Computed values

With RPBE-D3//r²SCAN+rVV10, we obtain for HF adsorbed on AlN(0001), with three F for every four top Al atoms (coverage 1.00 per nm², intact) (remark: not checked against measurements; partly dissociated, with a bond stretched by over 18%; the slab has an unscreened polarization field; a bond of the surface opens) an E_ads (negative for stable adsorption) of -1.31 eV. With r²SCAN+rVV10, we obtain for the SiH4/NiO(100) adsorption system with a bare substrate (molecularly adsorbed at 0.73 per nm²) (remark: not checked against measurements; no Hubbard U) an E_ads (negative for stable adsorption) of -0.86 eV. Calculations on cyclopentadiene adsorbed on Mo(321) with RPBE//rev-vdW-DF2 (remark: the same calculation in rev-vdW-DF2 missed its lab check) yield an adsorption energy (negative values indicate binding) of -1.41 eV and an E_form using CH4 gas and H2 gas as references of 5.09 eV. With r²SCAN+rVV10, we obtain for Ti(OEt)4 adsorbed on hydroxylated α-Al2O3(0001), with 15.3 bridging OH per nm² (coverage 0.73 per nm², intact) (remark: not checked against measurements; counts from the monomer, though the vapour can be largely dimers) an E_ads (negative for stable adsorption) of -1.61 eV. Calculations on Pt(acac)2 adsorbed on Si-terminated PtSi(011) (axes b < a < c) (acac: acetylacetonate) with optB88-vdW//rev-vdW-DF2 (remark: the same calculation in rev-vdW-DF2 missed its lab check) yield an adsorption energy (negative values indicate binding) of -2.31 eV and an energy of formation from Pt(s), CH4(g), H2O(g) and H2(g) of 9.60 eV. Calculations on atomic F adsorbed on Si(111), with one OH on each top Si atom (adsorbate density 0.87 nm^-2) with ωB97M-V//r²SCAN+rVV10 (remark: not checked against measurements; an idealized termination; a bond of the surface opens) yield an E_ads (negative for stable adsorption) of -3.60 eV and an Ead referenced to 0.5 F2 of -2.79 eV. With ωB97M-V//r²SCAN+rVV10, we obtain for O3 adsorbed on OH-terminated amorphous InGaZnO4 (6.9 OH nm⁻²) (molecularly adsorbed at 0.86 per nm²) (remark: not checked against measurements; one small patch, and a learned potential made the glass; the surface is metastable, as it has a lower form; a bond of the surface opens) an E_ads (negative for stable adsorption) of -1.00 eV. Calculations on In(NMe2)3 adsorbed on hydroxylated bixbyite In2O3(111), with 3.4 bridging OH per nm² (coverage 0.56 per nm², intact) with ωB97M-V//r²SCAN+rVV10 (remark: not checked against measurements; counts from the monomer, though the vapour can be largely dimers; at best metastable, as a reacted form is lower in r2SCAN+rVV10; a bond of the surface opens) yield an E_ads (negative for stable adsorption) of -3.22 eV. With optB88-vdW//rev-vdW-DF2, we obtain for surface-bound F atom on Si-terminated Mo3Si(110) (remark: the same calculation in rev-vdW-DF2 missed its lab check) an adsorption energy (negative values indicate binding) of -5.08 eV and an E_form using HF gas and H2 gas as references of -1.29 eV. With rev-vdW-DF2//r²SCAN+rVV10, we obtain for EtI adsorbed on amorphous SiO2 with 4.1 F per nm² (coverage 0.69 per nm², intact) (remark: not checked against measurements; one small patch, and a learned potential made the glass; the surface is metastable, as it has a lower form) an E_ads (negative for stable adsorption) of -0.43 eV. With ωB97M-V//r²SCAN+rVV10, we obtain for SiH4 adsorbed on OH-terminated amorphous Ta2O5 (4.7 OH nm⁻²) (molecularly adsorbed at 0.79 per nm²) (remark: not checked against measurements; one small patch, and a learned potential made the glass; the surface is metastable, as it has a lower form) an E_ads (negative for stable adsorption) of -0.44 eV. Calculations on cyclo[C(CH2CH3)CH2CH2CH2CH](ads) on NiSi2(111), Si-terminated with rev-vdW-DF2 (remark: this method missed its lab check) yield an adsorption energy (negative values indicate binding) of -1.13 eV and an E_form using CH4 gas and H2 gas as references of 4.76 eV. Calculations on ZnEt2 adsorbed on diamond(100)-(2×1), with one H on each dimer atom (molecularly adsorbed at 0.99 per nm²) with r²SCAN+rVV10 (remark: not checked against measurements) yield an E_ads (negative for stable adsorption) of -0.51 eV. With r²SCAN+rVV10//rev-vdW-DF2, we obtain for AlH2Cl adsorbed on Ru(0001) (remark: the same calculation in rev-vdW-DF2 missed its lab check) an adsorption energy (negative values indicate binding) of -4.09 eV and an E_f [reference phases: Al(s), HCl(g), H2(g)] of -4.19 eV. With RPBE-D3//r²SCAN+rVV10, we obtain for NH2 adsorbed on amorphous Si2N2O with 1.7 NH2, 3.4 OH and 3.4 NH per nm² (molecularly adsorbed at 0.85 per nm²) (remark: not checked against measurements; one small patch, and a learned potential made the glass; the surface is metastable, as it has a lower form; a bond of the surface opens) an E_ads (negative for stable adsorption) of -1.31 eV. With HSE06-D3//r²SCAN+rVV10, we obtain for H2S adsorbed on GaN(0001), with H on three in four of the top Ga atoms (molecularly adsorbed at 0.95 per nm²) (remark: not checked against measurements; the slab has an unscreened polarization field) an E_ads (negative for stable adsorption) of -1.34 eV. With optB88-vdW//rev-vdW-DF2, we obtain for HF adsorbed on Ir(211) precovered with 3.7 N per nm² (1.09 nm² cell) (remark: the same calculation in rev-vdW-DF2 missed its lab check on clean surfaces) an adsorption energy (negative values indicate binding) of -0.35 eV and a change in adsorption energy relative to the clean surface (positive = weaker binding) of -0.06 eV. With RPBE//rev-vdW-DF2, we obtain for adsorbed SiBr3Cl on silicon-terminated MoSi2(10-11) (hexagonal polymorph) (remark: the same calculation in rev-vdW-DF2 missed its lab check) an adsorption energy (negative values indicate binding) of 0.27 eV and a formation energy relative to HCl(g), SiH4(g), HBr(g) and H2(g) of -2.39 eV. With HSE06-D3//r²SCAN+rVV10, we obtain for Ti(OMe)4 adsorbed on β-Si3N4(0001) with 6.0 NH2 and 6.0 NH per nm² (coverage 0.67 per nm², intact) (remark: not checked against measurements; counts from the monomer, though the vapour can be largely dimers) an E_ads (negative for stable adsorption) of -1.01 eV. With rev-vdW-DF2, we obtain for Al(N(CH3)2)2(Me-amd)* on Al–Co-terminated CoAl(110) (Me-amd: N,N'-dimethylacetamidinate) (remark: this method missed its lab check) an adsorption energy (negative values indicate binding) of -2.21 eV and an energy of formation from Al(s), CH4(g), NH3(g) and H2(g) of 4.50 eV. Calculations on SiH2Cl2 adsorbed on Ni/Si-terminated NiSi(111) precovered with 0.6 iPr-dad per nm² (1.54 nm² cell, iPr-dad: 1,4-diisopropyl-1,4-diazabutadiene) with RPBE//rev-vdW-DF2 (remark: the same calculation in rev-vdW-DF2 missed its lab check on clean surfaces) yield an adsorption energy (negative values indicate binding) of 0.12 eV. Calculations on butanal adsorbed on amorphous HfO2 with 6.7 OH per nm² (coverage 0.84 per nm², intact) with rev-vdW-DF2//r²SCAN+rVV10 (remark: not checked against measurements; one small patch, and a learned potential made the glass; a bond of the surface opens) yield an E_ads (negative for stable adsorption) of -1.02 eV. With r²SCAN+rVV10, we obtain for EtCOOH adsorbed on bare W(110) (molecularly adsorbed at 0.88 per nm²) (remark: this method missed its lab check) an E_ads (negative for stable adsorption) of -2.18 eV. With HSE06-D3//r²SCAN+rVV10, we obtain for Pt(MeCp)Me3 adsorbed on hydroxylated anatase TiO2(001), with 4.7 terminal OH per nm² (molecularly adsorbed at 0.78 per nm²) (remark: not checked against measurements; the real surface's reconstruction is left out) an E_ads (negative for stable adsorption) of -0.92 eV. With RPBE//rev-vdW-DF2, we obtain for N2H4 adsorbed on Ni(111) (remark: the same calculation in rev-vdW-DF2 missed its lab check) an adsorption energy (negative values indicate binding) of -0.39 eV and an E_form using NH3 gas and H2 gas as references of 1.62 eV. Calculations on WO2Cl(ads) on Si-terminated WSi2(112), tetragonal phase with RPBE//rev-vdW-DF2 (remark: the same calculation in rev-vdW-DF2 missed its lab check) yield an adsorption energy (negative values indicate binding) of -3.55 eV and an energy of formation from W(s), HCl(g), H2O(g) and H2(g) of -2.23 eV. Calculations on SiMe3(NHSiMe3) adsorbed on hydroxylated rutile SnO2(110), with 4.7 terminal OH and 4.7 bridging OH per nm² (molecularly adsorbed at 0.78 per nm²) with RPBE-D3//r²SCAN+rVV10 (remark: not checked against measurements; depends on the slab's thickness) yield an E_ads (negative for stable adsorption) of -0.77 eV. With HSE06-D3//r²SCAN+rVV10, we obtain for acetic acid adsorbed on bare bixbyite Y2O3(111) (coverage 0.52 per nm², intact) (remark: at best metastable, as a reacted form is lower in r2SCAN+rVV10) an E_ads (negative for stable adsorption) of -1.64 eV. With HSE06-D3//r²SCAN+rVV10, we obtain for the OH/In0.5Ga0.5As(110) adsorption system with a bare substrate (molecularly adsorbed at 0.69 per nm²) (remark: the same calculation in r2SCAN+rVV10 missed its lab check; the alloy is an ordered stand-in) an E_ads (negative for stable adsorption) of -2.49 eV. Calculations on SiCl3OC(CH3)(CHC(CH3)(O))/CoSi2(110) (Co/Si termination) with rev-vdW-DF2 (remark: this method missed its lab check; a lower, chelated state may have been missed) yield an adsorption energy (negative values indicate binding) of -1.83 eV and a formation energy referenced to gas-phase CH4, H2O, SiH4, HCl and H2 of 0.68 eV. Calculations on acetic acid adsorbed on Ge(100)-(2×1), with one OH and one H on each dimer, and every OH on the same side of the row (molecularly adsorbed at 0.78 per nm²) with HSE06-D3//r²SCAN+rVV10 (remark: not checked against measurements) yield an E_ads (negative for stable adsorption) of -0.85 eV. Calculations on MoO2Cl2 adsorbed on a free monolayer of WSe2 (coverage 0.66 per nm², intact) with ωB97M-V//r²SCAN+rVV10 (remark: not checked against measurements) yield an E_ads (negative for stable adsorption) of -0.50 eV.